crystal  symmetry  theory  result
Mg₅IrPt₄  P4/mmm  r2SCAN  width of hyperbolic range 0.00 eV; mean interband ε2 from 800 to 2500 nm 40
Cs₂Pb₂UTe₆  C2/m  r2SCAN+rVV10  hole mass (along b) 0.79 m_e; hole mass (at 4° from a) 1.1 m_e; hole mass (at 4° from the normal to the ab plane) 9.1 m_e
Cs₆K₃AlSb₄  P6₃/mmc  r2SCAN+rVV10  quadrupole coupling size (K) 2.76 MHz; highest NQR line (K) 1.39 MHz; field gradient Vzz (Al) 4.22 ×10²¹ V/m²; field gradient's asymmetry (Al) 0.00; quadrupole coupling size (Al) 15.0 MHz; highest NQR line (Al) 4.49 MHz
BaPd2Zn9  I41/amd  r2SCAN  states at the Fermi level per eV per atom of its element (Ba 5d) 1.23; states at the Fermi level per eV per atom of its element (Pd 4d) 0.23; states at the Fermi level per eV per atom of its element (Zn 3d) 0.009
ScCrO2Cl2  Pmm2  r2SCAN+U+rVV10  electrons per atom (filled shells, Sc 3d) 1.2; band centre from the valence band top (filled shells, Sc 3d) -3.56 eV; electrons per atom (filled shells, Cr 3d) 4.1; band centre from the valence band top (filled shells, Cr 3d) -2.53 eV; electrons per atom (filled shells, O 2p) 5.0; band centre from the valence band top (filled shells, O 2p) -3.61 eV
CaCoFeF₆  P4₂nm  HSE06  computed band gap 3.7 eV
BiNiTeO₆  P-31c  r2SCAN+U  quadrupole coupling size (O) 7.11 MHz; highest NQR line (O) 2.01 MHz
Y₂AuAl₂  P4/mbm  r2SCAN  states at the Fermi level per eV per atom of its element (Y 4d) 1.08; states at the Fermi level per eV per atom of its element (Au 5d) 0.076; states at the Fermi level per eV per atom of its element (Al 3p) 0.32
BaIn₂Se₄  I422  r2SCAN+rVV10  hole mass (in the ab plane) 1.1 m_e; hole mass (along c) 1.4 m_e
Pd₁₂Sn₃Si  P4/mmm  r2SCAN  resistivity times mean free path along worst axis 50.3 ×10⁻¹⁶ Ω m²
Ba₅Mg₄In  P4/mmm  r2SCAN  mean Bader basin volume (Ba) 35.5 Å³; mean Bader basin volume (Mg) 46.6 Å³; mean Bader basin volume (In) 48.9 Å³
SrSn₂  P-3m1  r2SCAN  formation energy -0.6 eV per atom
P4O6S  P21/c  r2SCAN+rVV10  electron density of states mass 3.9 m_e; effective density of conduction states at 300 K 1.9e+20 per cm³; distance to the next conduction band 0.00 eV; hole mass 1.2 m_e; hole density of states mass 1.6 m_e; effective density of valence states at 300 K 5.2e+19 per cm³
ScPSe  P4/nmm  r2SCAN  resistivity times mean free path along worst axis 99.3 ×10⁻¹⁶ Ω m²
PbUS₃  Pnma  r2SCAN+rVV10  nearest neighbours (U–S) 2.64 Å; nearest neighbours (Pb–S) 2.77 Å
La₃Au₄Zn₇  C2/m  r2SCAN  computed band gap 0.0 eV